We ran RPBE on the Sb atom occupying an interfacial Si site in the CoSi2(111)/3C-SiC(111) coincidence structure (both slabs Si-terminated) (areal solute density 1/1.10 nm⁻², commensurate 9:13 surface cells, θ = 13.9°, ε(SiC) = 1.5%, 1.5%) (remark: not checked against measurements; an idealized interface, with no sites tried inside the SiC) and found that its segregation energy from a substitutional site in bulk CoSi2 (negative if bound) (most stable site) is -0.45 eV.
When substitutional B on the Si site at the Si-terminated CoSi2(111)/Ru(0001) coincidence interface (substituting on the most open Si site, one solute atom per 0.86 nm², matched at 7:13 surface cells, rotated by 5.2°, Ru strained by 2% and 2%) is calculated with r2SCAN (remark: not checked against measurements; an idealized interface, with no sites tried inside the Ru), the segregation energy from a substitutional site in bulk CoSi2 (negative if bound) is 0.09 eV.
We ran r2SCAN on S substituting for Co at the Σ9 (221)[1-10] symmetric tilt grain boundary in fluorite CoSi2 (replacing cobalt 1.4 Å from the grain-boundary plane, one solute atom for every 1.27 nm²) (remark: not checked against measurements) and found that its segregation energy from a substitutional site in bulk CoSi2 (negative if bound) is 0.29 eV.
When substitutional P on the Si site at the Si-terminated CoSi2(111)/N-terminated WC-type TaN(0001) coincidence interface (solute on an Si site 2.0 Å from the interface, one per 0.86 nm², 7:12 cell match, 10.9° rotation, TaN strain -2.2% and -2.2%) is calculated with r2SCAN (remark: not checked against measurements; an idealized interface, with no sites tried inside the TaN; a lower structure may exist; the clean interface may be only metastable), the segregation energy from a substitutional site in bulk CoSi2 (negative if bound) is -0.24 eV.
We ran r2SCAN on Ti substituting for Co at the coincidence interface of Si-terminated CoSi2(111) with β-Si3N4(0001) (areal solute density 1/0.49 nm⁻², commensurate 4:1 surface cells, θ = 0°, ε(Si3N4) = -1.2%, -1.2%) (remark: not checked against measurements; an idealized interface, with no sites tried inside the Si3N4) and found that its segregation energy from a substitutional site in bulk CoSi2 (negative if bound) (most stable site) is -0.56 eV.
When Co substituting for Si at the coincidence interface of Si-terminated CoSi2(111) with Ti(0001) (substituting on the most compressed Si site, one antisite atom per 0.86 nm², matched at 7:12 surface cells, rotated by 10.9°, Ti strained by -2.2% and -2.2%) is calculated with r2SCAN (remark: not checked against measurements; an idealized interface, with no sites tried inside the Ti; the partner has distorted; the host has moments that may be an artifact; the interface was relaxed in a higher electronic state), the segregation energy from a substitutional site in bulk CoSi2 (negative if bound) is -0.27 eV.
We ran r2SCAN on Si substituting for Co at the coincidence interface of Si-terminated CoSi2(111) with N-terminated wurtzite AlN(000-1) (Co-site antisite (2.0 Å from the interface plane, one per 1.10 nm²), 9:13 commensurate cells, misorientation 13.9°, AlN strains 0.7% and 0.7%) (remark: not checked against measurements; an idealized interface, with no sites tried inside the AlN) and found that its segregation energy from a substitutional site in bulk CoSi2 (negative if bound) is 0.46 eV.